formula, case, method, remark, only stable charge state within the gap of amorphous InGaZn4O7 [e]
an O vacancy near the interface of amorphous HfO2 on amorphous InGaZn4O7, "5.5 Å into the amorphous HfO2 from interface 2, at a site bonded to 4 Hf", DFT (r2SCAN), one site in one model; shallow levels aren't counted; a nearby site is lower; a lower state of another sort isn't counted; a lower structure may be missing, 2